Simulation summary

1. NF3(ads) on surface-fluorinated wurtzite-structure ZnO(10-10) with 11.9 F per 100 Å², coverage 0.75 per nm², intact: r2SCAN+rVV10 (remark: the surface is metastable, as it has a lower form; at best metastable, as a reacted form is lower in r2SCAN+rVV10) d_min(N_ads···Zn_surf), nonbonded 2.70 Å, largest Δr(F–N) upon adsorption -0.021 Å